crystal  symmetry  system  theory  remark  result
zinc-blende gallium(III) phosphide  F-43m, cubic  Ga interstitial (Ga_i), net spin 0 μB at charge +3 and 1 μB at charge +2  r2SCAN meta-GGA  one charge would lose its carrier to a band; such values missed their lab check  emission width at 0 K (electron capture at charge +3) 0.15 eV
bixbyite yttria  -  Bi replacing Y (BiY), on the Y site with 6 O neighbours at a mean 2.28 Å, net spin 0 μB at charge -2 and 1 μB at charge -3, in a metastable form at charge -3  HISS  one charge is never the lowest (negative U); such values missed their lab check  relaxation energy (charge -2, from the geometry of charge -3) 1.64 eV; Huang Rhys factor (charge -2, from the geometry of charge -3) 63; effective phonon energy (charge -2, along the -2/-3 configuration coordinate) 23 meV; effective phonon energy (charge -3, along the -2/-3 configuration coordinate) 20 meV
alpha-cristobalite SiO2 (101) surface, single silanol coverage 4.9 /nm²  -  reaction O-Fe(iPr-amd)* + H2 → O-FeH* + HiPr-amd (co-reactant's ligand exchange; following O-H* + Fe(iPr-amd)2 → O-Fe(iPr-amd)* + HiPr-amd; the grafted Fe is bonded to one O and one OH of the surface; iPr-amd = N,N'-diisopropylacetamidinato), 1.63 nm² cell  transition-state theory on HSE06-D3(BJ)//r2SCAN+rVV10  r2SCAN+rVV10 missed its lab check on barriers; a lower path may exist; the products lie above the transition state  log10 of the rate of crossing the barrier in s⁻¹ (from the gas at 1 Torr, per free site, 100 °C) -5.1; log10 of the rate of crossing the barrier in s⁻¹ (from the gas at 1 Torr, per free site, 200 °C) -3.2; log10 of the rate of crossing the barrier in s⁻¹ (from the gas at 1 Torr, per free site, 300 °C) -2.0; log10 of the rate of crossing the barrier in s⁻¹ (from the gas at 1 Torr, per free site, 400 °C) -1.1
rutile SnO2  P42/mnm  Ca on Sn's site, net spin 3 μB at charge +1 and 2 μB at charge 0  DD-r2SCAN  the spin is unsure  mass-weighted displacement ΔQ between the charge states (+1/0) 3.08 amu^½ Å; largest displacement of an atom between the charge states (+1/0) 0.16 Å
bare β-Ga2O3(010)  -  band of the antisymmetric C-H stretch of CH3 bonded to Si (4 modes per cell) at the reacting site after the step SiMe3(NMe2) → SiMe3* + NMe2*, 1.4 nm² cell  r2SCAN+rVV10  not checked against measurements; the product may have lower forms  infrared intensity (per cell, field normal to the surface) 21 km/mol
gallium zinc oxide (amorphous, 1 Ga per 2 Zn)  -  O atom (of those within 4 Å) whose 1s level changes most at an O vacancy (charge +2)  LAK with a full core hole on r2SCAN geometries  such values missed their lab check; a learned potential made the glass; most sites include a lasting rearrangement of the glass  onset of the O K-edge absorption (where the cross-section reaches 0.25 Mb, with 1 eV broadening, calibrated to ZnO's measured peak, mean over the 6 sites where it's bonded to 1 Ga and 2 Zn) 531.60 eV; onset of the O K-edge absorption (where the cross-section reaches 0.25 Mb, with 1 eV broadening, calibrated to ZnO's measured peak, mean over the 10 sites where it's bonded to 1 Ga and 3 Zn) 532.07 eV; centroid of the O K-edge absorption (over 528 to 548 eV, with 1 eV broadening, calibrated to ZnO's measured peak, mean over 31 sites) 538.55 eV; centroid of the O K-edge absorption (over 528 to 548 eV, with 1 eV broadening, calibrated to ZnO's measured peak, lowest of 31 sites) 538.05 eV; centroid of the O K-edge absorption (over 528 to 548 eV, with 1 eV broadening, calibrated to ZnO's measured peak, highest of 31 sites) 539.02 eV; scatter (1σ) of the centroid of the O K-edge absorption (over 31 sites) 0.23 eV
gas-phase ligand exchange between TiHF3 and SiH4 to form TiH2F2 and SiH3F  -  -  transition-state theory with Eckart tunneling on r2SCAN-D4//ωB97X-D3(BJ)  not checked against measurements  log10 of the rate constant in cm³ molecule⁻¹ s⁻¹ (100 °C, high-pressure limit) -25.2; log10 of the rate constant in cm³ molecule⁻¹ s⁻¹ (200 °C, high-pressure limit) -22.6; log10 of the rate constant in cm³ molecule⁻¹ s⁻¹ (300 °C, high-pressure limit) -20.8; log10 of the rate constant in cm³ molecule⁻¹ s⁻¹ (400 °C, high-pressure limit) -19.6
gas-phase dissociative ionization e⁻ + V(NtBu)H3 → VH3⁺ (rearranged) + NtBu + 2 e⁻  -  -  B2GP-PLYP-D3(BJ)//ωB97X-D3(BJ)  not checked against measurements  thermochemical threshold energy at 0 K 11.92 eV
gaseous C10H24Cl2GeN6 (SMILES CN(C)C(=[N][Ge]([Cl])([Cl])[N]=C(N(C)C)N(C)C)N(C)C)  -  from the crystal with space group P21/c, 4 formula units per primitive cell  rev-vdW-DF2  -  lowest harmonic wavenumber 28 cm-1
gas-phase reaction Rh(Me-amd)(CO)2 → Rh(Me-amd)(CO) + CO  -  Me-amd: N,N'-dimethylacetamidinato  a collision-limit estimate on CCSD(T)//PBE0-D3(BJ)  not checked against measurements  log10 of an upper bound on the high-pressure rate constant in s⁻¹ (300 °C) -1.1; log10 of an upper bound on the high-pressure rate constant in s⁻¹ (400 °C) 1.8
indium gallium zinc oxide (ZnInGaO4)  R3m, rhombohedral  Na replacing Zn (NaZn), ordered model, charge -1, no free-carrier scattering, 1e20 defects/cm³  HSE06 (partly with r2SCAN force constants) + T-matrix and Boltzmann transport  the same calculation in r2SCAN missed its lab check on dopants that give free carriers; the defect's scattering is probably a little low; the change in the bonds probably reaches beyond the atoms calculated; the real, disordered material conducts heat much less well  mean phonon-defect scattering rate (0.5 THz) 0.015 ns⁻¹; mean phonon-defect scattering rate (1 THz) 0.22 ns⁻¹; mean phonon-defect scattering rate (1.5 THz) 1.4 ns⁻¹
the reaction IrH(CO)4* → IrH(CO)3* + CO* on Ir(111) precovered with 5.8 NH per nm²  -  1.03 nm² cell  harmonic transition-state theory on RPBE//rev-vdW-DF2  the layer rearranges into a higher form than its reference, and a lower one may exist; an earlier saddle may be higher; may be too fast, as any rise to the separated fragments isn't counted  log10 of the reaction probability per collision from the gas (300 °C, if the layer doesn't block it) -0.4
Si dangling bond (backed by three Si) with added S near the interface of SiO2 on Si0.75Ge0.25(001) strained to Si  -  0.8 Å into the Si0.75Ge0.25 from interface 2  HSE06 hybrid DFT  one site in one model; the site was built around H, so may be tight; a lower structure may be missing; the passivant also bonds to other atoms; the defect moves or rebonds away from this site; a nearby site is lower; not checked against measurements  binding energy (positive if bound) relative to a free S atom (charge 0 before and after) 3.78 eV; binding energy (positive if bound) relative to a free S atom (Fermi level at mid-gap of Si0.75Ge0.25) 3.78 eV; binding energy (positive if bound) relative to a free S atom (Fermi level at the CBM of Si0.75Ge0.25) 3.55 eV
amorphous In-Ga-Zn-O (In:Ga:Zn = 2:1:3)  -  O atom (bonded to 2 In and 2 Zn; 3.56 Å from the defect) at interstitial H (charge -1; as a hydroxyl; nearest metals In at 2.3 Å, In at 2.5 Å, Zn at 2.5 Å, Zn at 2.6 Å and Zn at 2.7 Å)  LAK on r2SCAN geometries  such values missed their lab check; a learned potential made the glass; metals trap two of the electrons, and in HSE06 such forms are almost never as stable as charge +1  quadrupole coupling C_Q of ¹⁷O 3.11 MHz
amorphous In-Ga-Zn oxide (In:Ga:Zn = 3:2:1)  -  O atom (bonded to 2 In and 1 Zn; to 2 In and 2 Zn without the defect; 2.52 Å from the defect) at interstitial H (charge -1; as H on metal; nearest metals Zn at 1.8 Å, In at 1.8 Å, In at 2.7 Å, Zn at 3.3 Å and Zn at 3.3 Å)  r2SCAN meta-GGA  not checked against measurements; a learned potential made the glass; usually not the lowest form at this charge; without the cell's charged background, about 0.2 eV higher per unit of positive charge; with the core hole its sign may differ  initial-state O 1s binding-energy shift (relative to its element's mean in the defect-free film) -0.55 eV; initial-state O 1s binding-energy shift (relative to the same atom without the defect) -0.32 eV
uncoated RuAl(110) substrate  -  ordered monolayer of the carboxylic acid C12H22O2 (R-COOH → RCOO* + ½ H2, R = undec-10-enyl)  BEEF-vdW on rev-vdW-DF2 geometries  this kind of calculation missed its lab check; r2SCAN+rVV10's magnetism here may be an artefact  packing density with the lowest energy per molecule (out of 3.19, 3.99 and 5.32) 3.99 molecules/nm²